1. Hg3O6Tc in No. 2: r2SCAN+rVV10 volumetric mass density 7.61 g/cm3, energy of cohesion 3.50 eV per atom
2. Ac2O7Sc2Sr in No. 139: DFT-r2SCAN net magnetization 0.00 Bohr magnetons per atom
3. rock-salt FK: DD-RSH-CAM calculated DD-RSH-CAM minimum direct gap minus fundamental gap 0.00 eV
4. FISn in No. 129: DFT-r2SCAN net magnetization 0.00 Bohr magnetons per atom
5. CdV2O5Cl2 in P21/m: r2SCAN+rVV10 bulk elastic modulus 30 GPa
6. PTl in No. 14: r2SCAN+rVV10 bulk elastic modulus 26 GPa
7. GeReF8 in Amm2: r2SCAN+rVV10 net magnetization 0.00 Bohr magnetons per atom
8. BHfNbSn in No. 164: DFT-PBE heat of formation -0.51 eV per atom